First-principles data

rhombohedral Al1 Ga1 In2 O6 (#146)
functional: MACE-MPA-0 (machine-learned potential)
B0: 168 GPa

trigonal C1 N2 V1 Zr2 (#164), at the lattice parameters of Ti2VCN2
functional: DFT-PBEsol
remark: doubtful
computed band gap Eg: 0.0 eV

tetragonal S1 Se1 Zn2 (#115)
functional: DFT-PBE
cell length a: 3.954 Å
lattice parameter c: 5.588 Å
ρ_calc: 4.596 g/cm3
average nearest-neighbor distance: 2.400 Å
shortest bond length from S to its first coordination sphere: 2.379 Å
longest S bond length in the first coordination shell: 2.379 Å

orthorhombic Cd4 Hg1 Te5 (#44)
functional: PBE+D3
cell volume per atom: 35 Å³/atom